Simulation summary

PBEsol predicts that ordered Hf$_{0.25}$Ti$_{0.75}$N in C2/m has a DOS within ~0.2 eV of E$_F$ of 0.416 states/eV per atom. GW (G0W0@PBE) predicts that α-LiAlO2 in R-3m (+1.6% uniaxial strain along [1-100]) has a calculated minimum direct band gap of 8.754 eV. MACE-MPA-0 (machine-learned potential) predicts that ordered Sn$_{0.5}$Si$_{0.5}$O$_2$ in C2 (+1.5% uniaxial strain along [010]) has an E$_{strained}$ − E$_{unstrained}$ of 0.716 meV atom⁻¹ and a uniaxial normal stress (compression negative) of 0.838 GPa. SevenNet-l3i5 (machine-learned potential) gives Al3PAsSb in Cm an atomic volume of 24.8 Å³/atom. PBEsol predicts that ErNi4Ag intermetallic in F-43m, No. 216 (remark: doubtful: the run may have ended in a false, metastable or unconverged electronic or spin state) has an enthalpy of formation of -0.20 eV atom⁻¹. PBEsol predicts that zinc-blende AlP has a D$_{calc}$ of 2.355 g/cc, an average distance from each atom to its closest neighbor of 2.367 Å, a cell parameter a of 5.467 Å and a mean distance between the phosphorus site and the 4 closest atoms of 2.367 Å. When it is measured, the density is 2.38 g/cm³ (298 K) and a = 5.451 Å (cubic). PET-OMat-S (machine-learned potential) predicts that IrCoNi$_2$Si$_4$ in Pm (remark: without LO-TO splitting) has a maximum zone-center phonon frequency (no LO-TO splitting) of 435 1/cm. MACE-MPA-0 (machine-learned potential) gives tetragonal BaTiO$_3$ in P4mm (+1% uniaxial strain along [001]) a lowest Γ-point phonon frequency excluding acoustic modes (imaginary reported as negative) of -135.1 1/cm. PET-OMat-S (machine-learned potential) gives ordered Na$_{0.5}$Li$_{0.5}$WO$_2$ in C2/m (+4.5% uniaxial strain along [010], other dimensions held) an E$_{strained}$ − E$_{unstrained}$ of 5.236 meV atom⁻¹ and a uniaxial normal stress (compression negative) of 2.479 GPa. PBEsol gives Cd$_2$As$_3$I in C2/c (+4.5% biaxial strain in the (001) plane, other dimensions held) a harmonic average of the effective mass of holes over crystal directions of 0.463 mₑ and a mean biaxial stress (tension positive) of 3.787 GPa. PBE gives MoCu in R-3m an atomic volume of 14.2 Å³/atom. PBE+D3(BJ) gives AlB$_3$Sb$_4$ in P-6m2 a D$_{calc}$ of 5.374 g/cc, an average distance from each atom to its closest neighbor of 2.343 Å, a cell parameter a of 3.982 Å, a unit-cell edge length c of 12.29 Å and a mean distance between the antimony site and the 3 closest atoms of 2.343 Å.